Computed values

Sc4CS (Imma) by r2SCAN => plasma frequency 2.44 eV, rms Fermi velocity 2.67 ×10⁵ m/s, resistivity times mean free path 23.3 ×10⁻¹⁶ Ω m², lowest plasma frequency 2.11 eV, highest plasma frequency 2.75 eV, resistivity times mean free path along best axis 18.5 ×10⁻¹⁶ Ω m²
MgZr$_2$Sn (P4/mmm, no. 123) by r2SCAN => plasma frequency 4.62 eV, rms Fermi velocity 4.63 ×10⁵ m/s, resistivity times mean free path 11.6 ×10⁻¹⁶ Ω m², lowest plasma frequency 4.03 eV, highest plasma frequency 4.89 eV, resistivity times mean free path along best axis 11.0 ×10⁻¹⁶ Ω m²
Hf$_5$ZrCo$_6$ (Immm, no. 71) by r2SCAN => plasma frequency 4.24 eV, rms Fermi velocity 5.24 ×10⁵ m/s, resistivity times mean free path 15.2 ×10⁻¹⁶ Ω m², lowest plasma frequency 4.21 eV, highest plasma frequency 4.28 eV, resistivity times mean free path along best axis 14.7 ×10⁻¹⁶ Ω m²
Sr$_2$AgGa$_4$Sn$_3$ (P$\bar{4}$m2, no. 115) by r2SCAN => plasma frequency 4.07 eV, rms Fermi velocity 7.04 ×10⁵ m/s, resistivity times mean free path 23.8 ×10⁻¹⁶ Ω m², lowest plasma frequency 1.32 eV, highest plasma frequency 4.90 eV, resistivity times mean free path along best axis 17.0 ×10⁻¹⁶ Ω m²